Simulation summary

Compound, Symmetry, Method, Remark, Highest-frequency Γ mode without LO–TO splitting [cm^-1]
AlCu, "P4/mmm, tetragonal", GGA-PBEsol, without LO-TO splitting, 264